When Ni4Au2Ag3 (space group C2/m) is calculated with MACE-MPA-0 (machine-learned potential), the E_form is 0.2 eV per atom.
When the (110) surface of Ba4P2O (space group Cmce) (9.7 Å film) is calculated with PBEsol, the ionization potential is 2.5 eV.
We ran HSE06 on silicon substituting for platinum (Si_Pt) in L12 MnPt3 (space group Pm-3m) (1 in 24) (remark: doubtful: the cells may be in different spin or electronic states, so their differences needn't come from the stated change) and found that its net magnetic moment of the simulation cell (spin only) is 37.97 Bohr magnetons.
When Ti3Pd2PtGe2Si (space group Amm2) is calculated with MS2 (remark: doubtful: it includes the strain energy of another functional's geometry), the E_form is -0.8 eV per atom.
When a neutral zirconium monovacancy (V_Zr) (13-fold site) in Zr4AgZn (space group P4/mmm) (24-atom cell) is calculated with r2SCAN, the mean radial shift ⟨Δr⟩ of the defect's first neighbours (negative if inward) is -0.106 angstrom and the greatest distance moved by any host atom is 0.375 angstrom.
When a (001)-oriented surface of Sc2InN3 (space group Cmcm) (6.8 Å film) is calculated with HSE06, the theoretical band gap is 2.5 eV.
When a neutral niobium monovacancy (V_Nb) in Zr4Nb2C3N3 (space group C2/m) (36-atom cell, from the pure elements) is calculated with BEEF-vdW (remark: doubtful: it includes the strain energy of another functional's geometry), the energy of formation is 3.8 eV.
We ran PET-MAD-S 1.6 (machine-learned potential) on LaRhSn3 (space group I4mm) and found that its elastic modulus C44 is 16.14 GPa, its Poisson's ratio (Voigt–Reuss–Hill average) is 0.365, its longitudinal wave velocity of the polycrystalline aggregate is 3.544 km/s, its transverse elastic wave velocity in the polycrystal is 1.632 km/s and its ΘD (elastic) is 187.4 K.
We ran MS0 on CmCl3 (space group P63/m) and found that its net spin moment is 1.8 μ_B/atom.
When a neutral scandium monovacancy (V_Sc) in YScAgCu (space group P4mm) (32-atom cell, from the pure elements) is calculated with HSE06 (remark: doubtful: it includes the strain energy of another functional's geometry), the energy of formation is 1.6 eV.
When In substituting for Cd (next to 4 Te) in Mg2Cd2SeTe3 (space group R3m) (1 in 8) is calculated with HSE06 (remark: doubtful: it includes the strain energy of another functional's geometry), the energy of substitution is 1.2 eV.
When a neutral sulfur-on-selenium antisite defect (S_Se) (site 2 of 3) in Ge4SSe3 (space group P21/m) (32-atom cell, from the pure elements) is calculated with PET-OMat-S (machine-learned potential) (remark: doubtful: it includes the strain energy of another functional's geometry), the energy of formation is -0.1 eV.
When Mg3Zn4S2Se5 (space group R3m) is calculated with PBEsol, the theoretical largest spacing between adjacent energy levels near the Fermi level is 1.504 eV and the theoretical energy separation between the highest filled and lowest empty states is 1.504 eV.
We ran optB88-vdW on a (100)-oriented surface of SrRhGa (space group P4/nmm) (4.4 Å film) (remark: doubtful) and found that its DOS within ~0.2 eV of EF is 0.662 states/eV per atom.
When phosphorus substituting for nitrogen (P_N) (site 3 of 5) in Ga7AlN5As3 (space group P1) (1 in 10) is calculated with r2SCAN, the DOS within ~0.4 eV of EF is 0.067 states/eV per atom.
When WRhNi2 (space group P4/mmm) is calculated with HISS, the mean atomic volume is 12 Å³/atom.